When Ba3Ir4In4 (I-43m) is calculated with r²SCAN, the ΔEf is -0.43 eV atom⁻¹.
When K2NiF4-type Ca₂GeO₄ is calculated with r²SCAN+rVV10, the ΔEf is -2.78 eV atom⁻¹.
When Al₇InBiLa₇O₂₄ (P1) is calculated with r²SCANh, the ΔEf is -3.34 eV atom⁻¹.
We ran r²SCAN on IrPuGe₂ (Immm) and found that its ΔEf is -0.72 eV atom⁻¹.
When ZrY₃O₆ (R3̄) is calculated with r²SCAN+rVV10, the ΔEf is -3.73 eV atom⁻¹.
When Ga₂Co₁₅Ce₂ (R3̄m) is calculated with r²SCAN, the ΔEf is -0.07 eV atom⁻¹.
We ran r²SCAN on Rh2Zn3Sn2 (P63/mmc) and found that its ΔEf is -0.36 eV atom⁻¹.
When Au₆CaGe₂ (P6/mmm) is calculated with r²SCAN, the ΔEf is -0.14 eV atom⁻¹.
We ran r²SCAN on WScB₄ (Immm) and found that its ΔEf is -0.67 eV atom⁻¹.
We ran r²SCAN on Pd₃Co₄ (R3̄m) (non-spin-polarized) and found that its ΔEf is 0.47 eV atom⁻¹.
When Ta8Nb3W2 (P-1) is calculated with r²SCAN, the ΔEf is -0.04 eV atom⁻¹.
We ran r²SCAN on ZnLiNaP₂O₇ (P2₁/c) and found that its ΔEf is -2.37 eV atom⁻¹.